First-principles data

r²SCAN, of the electrons alone, at long wavelengths gives BaSbO<sub>3</sub> (P-1, no. 2) a refractive index (RI) of 2.273 and an optical anisotropy Δn of 0.089.